DFT results

| compound | symmetry | case | functional | remark | result |
|---|---|---|---|---|---|
| monoclinic HfO2 | P21/c, monoclinic | carbon-zirconium pair (C_O–Zr_Hf), charge -1, spin 1/2, on the O site with 4 Hf at a mean 2.20 Å, about C1 symmetry, nucleus: Hf with 6 O at 2.04 to 2.27 Å and 1 C at 2.27 Å, 2.27 Å from the atom with the most spin | hybrid DFT (HSE06) | this charge is never the stable one; the isotropic part lacks core polarization | ¹⁷⁷Hf isotropic hyperfine parameter a_iso 124 MHz; ¹⁷⁷Hf anisotropic hyperfine parameter b (A∥ = a + 2b) 16.8 MHz |
| α-cristobalite SiO2(101) slab carrying 4.9 NH2 per nm² of surface | - | Cl atom (in AlCl2; bonded to Al; one of 2 alike) of the adsorbed product of the step N-H* + AlCl3 → N-AlCl2* + HCl, surface coverage 0.61 nm⁻² | r²SCAN on r²SCAN+rVV10 geometries | one of several forms of this termination; the surface is metastable, as it has a lower form; the product may have lower forms | ground-state Bader charge of Cl -0.82 e; final-state partial charge on Cl from Bader analysis, including the charge of the core hole 0.02 e; Bader electrons gained by the adsorbate upon core-hole creation (overestimates the charge transfer) 0.13 |